Calculations on TaMnCoAl [F-43m] (300 K) with r²SCAN yield a phononic part of the thermal conductivity of 27 W/m-K, a lattice thermal conductivity κ_l in the absence of isotopic disorder of 27 W/m-K, a lattice thermal conductivity at a grain size of 100 nm of 12 W/m-K, a phonon thermal diffusivity D_ph of 9.4 mm²/s, a ρc_v of 2.85 MJ/(m³ K) and a heat-capacity-weighted anharmonic phonon linewidth as a percentage of frequency of 0.42.
With r²SCAN, we obtain for ordered YAgSe0.5S1.5 [Cm] an elastic modulus c11 of 126 GPa, an elastic modulus c12 of 35.3 GPa, an elastic modulus c13 of 50.8 GPa, an elastic modulus c22 of 127 GPa, an elastic modulus c23 of 46.7 GPa and an elastic modulus c33 of 95.8 GPa.
Calculations on Ag2MgTiS4 [I-4] with r²SCAN yield a longitudinal e_max of 0.30 C/m2, a maximum longitudinal piezoelectric coefficient d_33* of 9.6 pC/N, a maximum shear piezoelectric charge constant of 18.7 pC/N, a magnitude of the piezoelectric charge constant under hydrostatic pressure of 0.0 pC/N, a highest longitudinal piezoelectric coefficient g of 107 mV m/N and a largest electromechanical coupling k_t² of 1.3 %.
With r2SCAN and HSE06, we obtain for SrPuO4 [C2/m] an electronic dielectric constant of 6.05, an ionic dielectric constant of 8.49, a refractive index of 2.46, a Δn of 0.636, a reflectivity below the band gap of 0.178 and an optical polarizability of 12.2 Å³ per formula unit.
With r2SCAN+rVV10, we obtain for ZrRuI6 [P31m] a one-dimensional rms displacement of Zr atoms at 0 K of 0.042 angstrom, a one-dimensional rms displacement of Ru atoms at 0 K of 0.039 angstrom and a one-dimensional rms displacement of I atoms at 0 K of 0.046 angstrom.
Calculations on Fe3Al2Si4 [Cmcm] with r²SCAN yield a vibrational free energy at 50 K of 56 meV/atom, a vibrational free energy at 100 K of 56 meV/atom, a vibrational free energy at 200 K of 48 meV/atom, a vibrational free energy at 298 K of 32 meV/atom, a vibrational free energy at 600 K of -55 meV/atom and a vibrational free energy at 1000 K of -229 meV/atom.
Calculations on free carriers (electrons) in BaBAsO5 [P3121] with HSE06 with spin–orbit coupling yield a thermopower S with 1e+18 carriers/cm³ at 600 K of -499 μV/K, a thermopower S with 1e+19 carriers/cm³ at 600 K of -303 μV/K and a thermopower S with 1e+20 carriers/cm³ at 600 K of -128 μV/K.
Calculations on TiFeRhAl [F-43m] with r²SCAN yield an average ħω_LO of 42 meV.
Calculations on Nb2Co2GaSb [I-42d] with r²SCAN (remark: without LO-TO splitting) yield a highest phonon wavenumber at q = 0 (without LO–TO splitting) of 296 1/cm.
Calculations on SrMn2AsP [I4mm] with r²SCAN yield a one-dimensional rms displacement of Sr atoms at 0 K of 0.048 angstrom, a one-dimensional rms displacement of Mn atoms at 0 K of 0.046 angstrom, a one-dimensional rms displacement of As atoms at 0 K of 0.043 angstrom and a one-dimensional rms displacement of P atoms at 0 K of 0.052 angstrom.
With r2SCAN with spin–orbit coupling, we obtain for holes in the valence band of ordered Hf0.875Ti0.125O2 [P-1] a thermopower S with 1e+18 carriers/cm³ at room temperature of 683 μV/K, a thermopower S with 1e+19 carriers/cm³ at room temperature of 485 μV/K, a thermopower S with 1e+20 carriers/cm³ at room temperature of 289 μV/K and a thermopower S with 1e+21 carriers/cm³ at room temperature of 100 μV/K.
Calculations on Cu2ZnSiTeSe3 [Cm] with r2SCAN with spin–orbit coupling (remark: The undoped crystal's own electrons and holes change the coefficient by 10 μV/K or more up to 10¹⁸ per cm³ at 600 K and up to 10¹⁹ at 900 K, and the second set's often at heavier doping and lower temperature too. Those values, of which some even have their sign reversed, hang on the gap, and on giving electrons and holes the same relaxation time. r2SCAN usually makes a gap too narrow. HSE06 gives these bands a gap of 1.27 eV) yield a ratio of electrical conductivity to relaxation time at 600 K without doping of 0.0077 ×10¹⁸ per Ω m s and a ratio of electrical conductivity to relaxation time at 900 K without doping of 0.13 ×10¹⁸ per Ω m s.
Calculations on ordered MgTe0.5Se0.5 [R3m] with r2SCAN+rVV10 yield a calculated band gap of 2.35 eV.
With r²SCAN, we obtain for Hf2ZrNi4Bi4 [I-42m] a 298 K rms displacement ⟨u_c²⟩^(1/2) of hafnium atoms of 0.066 angstrom, a r.m.s. amplitude of thermal vibration of Hf transverse to the c-axis at T = 298 K of 0.068 angstrom, a 298 K rms displacement ⟨u_c²⟩^(1/2) of zirconium atoms of 0.072 angstrom, a r.m.s. amplitude of thermal vibration of Zr transverse to the c-axis at T = 298 K of 0.066 angstrom, a 298 K rms displacement ⟨u_c²⟩^(1/2) of nickel atoms of 0.075 angstrom and a r.m.s. amplitude of thermal vibration of Ni transverse to the c-axis at T = 298 K of 0.074 angstrom.
Calculations on Li4P2S6 [P-3m1] with r²SCAN yield a minimum phosphorus–sulfur bond distance d_min of 2.03 angstrom and a minimum lithium–sulfur bond distance d_min of 2.59 angstrom.
Calculations on Bi2(SO4)3 [C2/c] with r²SCAN yield a gravimetric heat capacity at constant volume (298 K) of 0.396 kJ/(kg K).
With r²SCAN, we obtain for MgP2 [Cmce] (at 600 K) a κ_L along a of 2.1 W/m-K, a phonon thermal conductivity along b of 1.5 W/m-K and a κ_lat (c axis) of 1.9 W/m-K.
Calculations on Ti2Pd3 [Cmcm] with r²SCAN yield a critical temperature T_c (Coulomb pseudopotential μ* = 0.10) of 0.52 K and a critical temperature T_c (Coulomb pseudopotential μ* = 0.16) of 0.00 K.
Calculations on free carriers (electrons) in ZnSiP [C2/m] with r2SCAN with spin–orbit coupling (remark: The undoped crystal's own electrons and holes change the coefficient by 10 μV/K or more up to 10¹⁹ per cm³ at 300 K, up to 10¹⁹ at 600 K and up to 10²⁰ at 900 K, and the second set's often at heavier doping and lower temperature too. Those values hang on the overlap, and on giving electrons and holes the same relaxation time. r2SCAN can close a real gap. HSE06 gives these bands a gap of 0.37 eV) yield a maximum PF/τ at room temperature of 18 ×10¹⁰ W/(m K² s), a maximum PF/τ at 600 K of 53 ×10¹⁰ W/(m K² s) and a maximum PF/τ at 900 K of 90 ×10¹⁰ W/(m K² s).
Calculations on C16H14FeN6S4 [P-1] with HSE06 yield an electronic dielectric constant of 3.10, a refractive index of 1.76, a Δn of 0.169, a reflectivity below the band gap of 0.076 and an optical polarizability of 47.4 Å³ per formula unit.
Calculations on LaCuZnP2 [P3m1] (300 K) with r²SCAN yield a phonon frequency at which cumulative κ_lat reaches 50% of the total of 62 1/cm and a phonon frequency at which cumulative κ_lat reaches 90% of the total of 100 1/cm.
With r²SCAN, we obtain for CaRu2As2 [I4/mmm] a 298 K rms displacement ⟨u_c²⟩^(1/2) of calcium atoms of 0.096 angstrom, a r.m.s. amplitude of thermal vibration of Ca transverse to the c-axis at T = 298 K of 0.102 angstrom, a 298 K rms displacement ⟨u_c²⟩^(1/2) of ruthenium atoms of 0.091 angstrom, a r.m.s. amplitude of thermal vibration of Ru transverse to the c-axis at T = 298 K of 0.060 angstrom, a 298 K rms displacement ⟨u_c²⟩^(1/2) of arsenic atoms of 0.080 angstrom and a r.m.s. amplitude of thermal vibration of As transverse to the c-axis at T = 298 K of 0.070 angstrom.
With r²SCAN, we obtain for Ag2CdSnS4 [Pmn21] a one-dimensional √⟨u²⟩ for S at 0 K of 5.6 pm, a one-dimensional √⟨u²⟩ for S at room temperature of 13.9 pm, a one-dimensional √⟨u²⟩ for Ag at 0 K of 5.8 pm, a one-dimensional √⟨u²⟩ for Ag at room temperature of 19.6 pm, a one-dimensional √⟨u²⟩ for Cd at 0 K of 4.9 pm and a one-dimensional √⟨u²⟩ for Cd at room temperature of 15.1 pm.
Calculations on ordered Mg0.5Zn0.5Se [P-4m2] (600 K) with r2SCAN+rVV10 yield a phononic part of the thermal conductivity of 6.6 W/m-K, a lattice thermal conductivity κ_l in the absence of isotopic disorder of 6.7 W/m-K, a lattice thermal conductivity at a grain size of 100 nm of 4.1 W/m-K, a phonon thermal diffusivity D_ph of 3.9 mm²/s, a ρc_v of 1.68 MJ/(m³ K) and a heat-capacity-weighted anharmonic phonon linewidth as a percentage of frequency of 2.2.
Calculations on ordered CuIn0.75Al0.25Se2 [P1] with HSE06 with spin–orbit coupling yield a S (undoped, highest-σ direction, 600 K) of -625 μV/K, a S (undoped, highest-σ direction, 900 K) of -410 μV/K, an intrinsic S at T = 600 K along the principal axis with the second-largest σ of -642 μV/K, an intrinsic S at T = 900 K along the principal axis with the second-largest σ of -438 μV/K, a 600 K undoped thermopower along the axis of third-highest σ of -599 μV/K and a 900 K undoped thermopower along the axis of third-highest σ of -392 μV/K.
Calculations on double perovskite Sm2MgIrO6 with r²SCAN yield an averaged Sm self-IFC of 193 N/m, an averaged Mg self-IFC of 185 N/m, an averaged Ir self-IFC of 620 N/m and an averaged O self-IFC of 190 N/m.
With r2SCAN+U and HSE06, we obtain for NiV3O8 [P1] a largest thickness-shear coupling k² of 1.9 %, a maximum e_31,f of 0.77 C/m2 and a maximum energy harvesting figure of merit of 3.9 GPa.
With r²SCAN, we obtain for BaGeTeO6 [P-6c2] (remark: signs depend on the cell's orientation) an ionic Pockels coefficient r22 of 0.39 pm/V.
Calculations on α-Cu2As2O7 with r²SCAN (remark: without LO-TO splitting) yield a highest phonon wavenumber at q = 0 (without LO–TO splitting) of 934 1/cm.
Calculations on YSiTe3 [P-31m] with r2SCAN+rVV10 yield a heat of formation of -0.90 eV atom⁻¹.
Calculations on Na5Nd4Si4O16F [I-4] with r²SCAN yield an elastic modulus c16 of 0.6 GPa.
Calculations on SnMo6Se8 [R-3] with r²SCAN yield an atomic volume of 21.3 A^3/atom.